DFT results

| Crystal | Functional | Remark | Result |
|---|---|---|---|
| Ag monomer at an A step (square microfacet) on Re(0001) | transition-state theory on RPBE with r²SCAN+rVV10's prefactor | the same calculation in r2SCAN+rVV10 missed its lab check on barriers | k_edge per path for hopping along the step foot (T = 25 °C) 7.1e+07 s⁻¹; k_edge per path for hopping along the step foot (T = 100 °C) 6.2e+08 s⁻¹; k_edge per path for hopping along the step foot (T = 250 °C) 7.2e+09 s⁻¹; k_edge per path for hopping along the step foot (T = 400 °C) 2.8e+10 s⁻¹ |
| isolated Fe(ads) at step B (triangular microfacet) of Hf(0001) | transition-state theory on RPBE with PBEsol's prefactor | the same calculation in r2SCAN+rVV10 missed its lab check on barriers; the adatom is metastable, as it's lower once it enters or rearranges the surface; functionals disagree on its spin | k_edge per path for hopping along the step foot (T = 25 °C) 6.5e+10 s⁻¹; k_edge per path for hopping along the step foot (T = 100 °C) 1.4e+11 s⁻¹ |
| a single Zr adatom at a B step (with a triangular microfacet) of Ru(0001) | transition-state theory on PBEsol | the same calculation in r2SCAN+rVV10 missed its lab check on barriers | k_edge per path for hopping along the step foot (T = 25 °C) 4.5e+07 s⁻¹; k_edge per path for hopping along the step foot (T = 100 °C) 3.8e+08 s⁻¹; k_edge per path for hopping along the step foot (T = 250 °C) 4.4e+09 s⁻¹; k_edge per path for hopping along the step foot (T = 400 °C) 1.7e+10 s⁻¹ |
| single Fe adatom at a close-packed step of fcc Co(100) | transition-state theory on r²SCAN+rVV10 with RPBE's prefactor | this method missed its lab check on barriers | k_edge per path for hopping along the step foot (T = 25 °C) 7e+06 s⁻¹; k_edge per path for hopping along the step foot (T = 100 °C) 9.6e+07 s⁻¹; k_edge per path for hopping along the step foot (T = 250 °C) 1.9e+09 s⁻¹; k_edge per path for hopping along the step foot (T = 400 °C) 9.8e+09 s⁻¹ |
| isolated Fe(ads) at step B (triangular microfacet) of Ir(111) | transition-state theory on PBEsol with r²SCAN+rVV10's prefactor | the same calculation in r2SCAN+rVV10 missed its lab check on barriers | k_edge per path for hopping along the step foot (T = 25 °C) 380 s⁻¹; k_edge per path for hopping along the step foot (T = 100 °C) 36000 s⁻¹; k_edge per path for hopping along the step foot (T = 250 °C) 6.5e+06 s⁻¹; k_edge per path for hopping along the step foot (T = 400 °C) 1.2e+08 s⁻¹ |